Within r2SCAN+rVV10+SOC, Nb₂Pt₂Ag₅Pd₃ in No. 8 is found to have a density of states within about 0.4 eV of the Fermi level of 0.566 states/eV per atom.

Cadmium on the gold site (Cd_Au) in Pd₂Au₃In₃ in No. 157 (1 out of 9) was studied in r2SCAN+SOC (remark: doubtful), where its density of states within about 0.4 eV of the Fermi level equals 0.247 states/eV per atom.

Germanium on the indium site (Ge_In) in Mg₂AuIn in No. 123 (1 out of 8) was studied in DFT-HSE06, where its density of states within about 0.4 eV of the Fermi level equals 0.285 states/eV per atom.

Aluminum on the germanium site (Al_Ge) (site 5 of 8) in Sn₃Ge₈Si in No. 25 (1 out of 16) was studied in DFT-PBEsol, where its density of states within about 0.4 eV of the Fermi level equals 0.136 states/eV per atom.

Scandium on the titanium site (Sc_Ti) (site 2 of 2) in Ti₂Ir₂Co₂ZnGa in No. 115 (1 out of 8) was studied in DFT-PBEsol, where its density of states within about 0.4 eV of the Fermi level equals 0.469 states/eV per atom, its spin polarisation near the Fermi level equals 30.47 %, its net spin moment of the cell equals 3.046 μB and its largest spin moment on one atom equals 0.449 μB.

Cadmium on the palladium site (Cd_Pd) (13-fold site) in Pd₆Al₅ in No. 12 (1 out of 18) was studied in r2SCAN-L (remark: doubtful: a label or description may not fit the structure that was computed), where its density of states within about 0.4 eV of the Fermi level equals 0.385 states/eV per atom.

Within DFT-HSE06, Ge substituting for Al in PtCu2Al in I-4m2 (1 in 8) is found to have a density of states within about 0.4 eV of the Fermi level of 0.276 states/eV per atom.

Pd₅AuCu₂ in No. 139 was studied in r2SCAN+SOC, where its density of states within about 0.4 eV of the Fermi level equals 0.840 states/eV per atom.